First-principles data

At the HSE06 level, the complex formed by a Si monovacancy and Li in an interstitial position in low quartz (silica) (charge -2, spin 1/2, about C1 symmetry, nucleus: O with 1 Si at 1.60 Å and 1 Li at 1.89 Å, with the most spin) (remark: HSE06, which gave the structure, may spread the hole too far) shows a ¹⁷O isotropic hyperfine coupling constant of -52.8 MHz, an anisotropic ¹⁷O hyperfine coupling constant b (A∥ = a + 2b) of -98.2 MHz, a ¹⁷O C_Q of -10.2 MHz, an EFG asymmetry parameter η of 0.65, a N↑ − N↓ in the atom's Voronoi cell of 0.628 electrons and a spin-up minus spin-down s occupation in the atom's PAW sphere of 0.011 electrons.